Calculated properties

r²SCAN+rVV10//rev-vdW-DF2 run on HCOOH* dissociation into HCO* and OH* on O-precovered Ru(10-15) (8.9 O/nm²), simulation cell of 1.35 nm² in the surface plane (remark: the same calculation in rev-vdW-DF2 missed its lab check on clean surfaces' barriers; the layer rearranges into a higher form than its reference, and a lower one may exist; the barrier may be too high, as the path starts above the reactants' lowest state; the search may have missed a lower arrangement of the layer) finished: reverse reaction barrier with respect to separately adsorbed products = 1.07 eV
r²SCAN+rVV10//rev-vdW-DF2 run on the reaction SiH2Cl2* → SiH2Cl* + Cl* on Si-terminated NbSi2(10-12) precovered with 9.1 Cl per nm², 1.53 nm² cell (remark: the same calculation in rev-vdW-DF2 missed its lab check on clean surfaces' barriers; the surface itself rearranges; the layer rearranges into a higher form than its reference, and a lower one may exist; an adsorbed state may be short-lived; the layer has a lower arrangement that the search missed; counts from the reactant's rearranged layer; the top may be too high, as its layer is in a higher form than the reactant's; the search may have missed a lower arrangement of the layer; may include a further rebuilding of the surface; only an estimate, as no saddle converged) finished: reverse reaction barrier with respect to separately adsorbed products = 1.96 eV